Calculated properties

crystal; system; method; remark; product-state bond length of the newly formed H–Ge bond [Å]
otherwise clean Ge (001)-2×1 surface with −3.0% in-plane lattice strain; "reaction SiH2* → SiH* + H* (decomposition of an adsorbed fragment; the group's H moves to a surface Ge atom that is two bonds from its site) bridging the two atoms of one dimer (Ge and Ge), 2.41 nm² cell"; r²SCAN+rVV10; the surface rearranged as it relaxed; 1.54